DFT results

We ran r2SCAN+U on CsRb2Mo3F12 [R-3m] and found that its Mo magnetic moment is 1.69 μB.
When trigonal Rb$_{3}$Ce(PO$_{4}$)$_{2}$ [P$\bar{3}$m1] is calculated with r2SCAN+U, the Ce magnetic moment is 0.94 μB.
We ran r²SCAN on tetragonal BaMg$_{2}$RhIn [P4/mmm] and found that its Ba magnetic moment is 0.09 μB and its Rh magnetic moment is 0.09 μB.
We ran r2SCAN+U on monoclinic Gd$_{2}$V$_{2}$O$_{7}$ [C2] and found that its V magnetic moment is 0.77 μB.